{"compound": "gaseous Si(SH)4⁺", "system": "doublet, cation of: tetrakis(sulfanyl)silane", "method": "ωB97X-D3(BJ)", "shortest centre–ligand Si–S bond distance [Å]": 2.072, "maximum Si–S distance (central atom to ligand) [Å]": 2.168, "minimum bond angle θ(S–Si–S) [deg]": 82, "widest angle at silicon between two Si–S bonds [deg]": 121}